tetragonal TaMoN (P4/nmm), dilute substitutional oxygen impurity at the nitrogen site (O_{N}); DFT-r2SCAN; dissolution energy at saturation 1.10 eV; ΔV 0.8 Å³ per solute atom
A15 triniobium germanide, dilute substitutional carbon impurity at the germanium site (C_{Ge}); DFT-r2SCAN; dissolution energy at saturation 3.86 eV; ΔV -3.6 Å³ per solute atom
rock-salt titanium mononitride (Fm3̄m), Mo at infinite dilution; DFT-r2SCAN (remark: it replaces Ti); dissolution energy at saturation 0.42 eV; ΔV 1.1 Å³ per solute atom
B2 FeCo (Pm3̄m), Ti at infinite dilution; DFT-r2SCAN (remark: it replaces Fe); dissolution energy at saturation 0.18 eV; ΔV 3.5 Å³ per solute atom; magnetic moment of the solute atom -0.5 μ_B
Ti4C3N (Pm-3m), dilute Ir solute; DFT-r2SCAN (remark: it replaces Ti); dissolution energy at saturation 2.50 eV; ΔV -0.2 Å³ per solute atom
tetragonal SrCu₄Sn₂ (I4/mcm), Si at infinite dilution; DFT-r2SCAN (remark: it replaces Sn); dissolution energy at saturation 0.35 eV; ΔV -10.3 Å³ per solute atom
orthorhombic Ru₅Si₃ (Pbam), Cr at infinite dilution; DFT-r2SCAN (remark: it replaces Si); dissolution energy at saturation 0.31 eV; ΔV 0.2 Å³ per solute atom
orthorhombic Ta₅B₆ (Cmmm), dilute substitutional oxygen impurity at the boron site (O_{B}); DFT-r2SCAN; dissolution energy at saturation 3.55 eV; ΔV 3.0 Å³ per solute atom
rutile ruthenium oxide, S at infinite dilution; DFT-r2SCAN (remark: it replaces O); dissolution energy at saturation 2.12 eV; ΔV 8.9 Å³ per solute atom
NaCl-type erbium monophosphide, Si at infinite dilution; DFT-r2SCAN (remark: it replaces P); dissolution energy at saturation 1.05 eV; ΔV 3.0 Å³ per solute atom
orthorhombic FePd₂Se₂ (Ibam), P at infinite dilution; DFT-r2SCAN (remark: it replaces Se); dissolution energy at saturation 0.87 eV; ΔV -3.9 Å³ per solute atom
Hf5Te4 (I4/m), dilute Ga solute; DFT-r2SCAN (remark: it replaces Te); dissolution energy at saturation 1.39 eV; ΔV -2.5 Å³ per solute atom
cubic Zr₃Zn₃N (Fd3̄m), Au at infinite dilution; DFT-r2SCAN (remark: it replaces Zn); dissolution energy at saturation -0.09 eV; ΔV 2.4 Å³ per solute atom
orthorhombic Yb₃Pd (Pnma), Cu at infinite dilution; DFT-r2SCAN (remark: it replaces Pd); dissolution energy at saturation -0.01 eV; ΔV -0.3 Å³ per solute atom
hexagonal La₁₀Si₈O₃ (P6/mmm), dilute substitutional nitrogen impurity at the oxygen site (N_{O}); DFT-r2SCAN; dissolution energy at saturation -0.24 eV; ΔV 3.1 Å³ per solute atom
B20 iron monogermanide, As at infinite dilution; DFT-r2SCAN (remark: it replaces Ge); dissolution energy at saturation 0.28 eV; ΔV 1.1 Å³ per solute atom
orthorhombic Mn₂CoSn (Imm2), Al at infinite dilution; DFT-r2SCAN (remark: it replaces Sn); dissolution energy at saturation -0.25 eV; ΔV -7.6 Å³ per solute atom
Zr3CuO (Cmcm), dilute Ag solute; DFT-r2SCAN (remark: it replaces Cu); dissolution energy at saturation 0.36 eV; ΔV 5.9 Å³ per solute atom
orthorhombic TiNiSi (Pnma), dilute Mn solute; DFT-r2SCAN (remark: it replaces Ti); dissolution energy at saturation 0.35 eV; ΔV -1.5 Å³ per solute atom; magnetic moment of the solute atom 3.5 μ_B
orthorhombic Y₄C₅ (Pbam), Zn at infinite dilution; DFT-r2SCAN (remark: it replaces C); dissolution energy at saturation 2.07 eV; ΔV 12.0 Å³ per solute atom
hexagonal HfMn₆Ge₆ (P6/mmm), dilute substitutional boron impurity at the germanium site (B_{Ge}); DFT-r2SCAN; dissolution energy at saturation 1.89 eV; ΔV -9.8 Å³ per solute atom
BaRu2Ge2 (Fddd), dilute Au solute; DFT-r2SCAN (remark: it replaces Ru); dissolution energy at saturation 0.62 eV; ΔV 5.2 Å³ per solute atom
ε1-Cu3Ge (Pmmn), dilute Ga solute; DFT-r2SCAN (remark: it replaces Ge); dissolution energy at saturation -0.05 eV; ΔV -1.0 Å³ per solute atom
orthorhombic YNiGa₂ (Cmcm), Al at infinite dilution; DFT-r2SCAN (remark: it replaces Ga); dissolution energy at saturation 0.24 eV; ΔV 0.9 Å³ per solute atom